First-principles data

- rhombohedral Ba6O7Y (No. 148): r2SCAN+rVV10 net moment 0.0 μB/atom
- monoclinic AgCuGeSe3 (No. 9), (0 1 0)-oriented surface: RPBE adsorption energy of H by RPBE 0.10 eV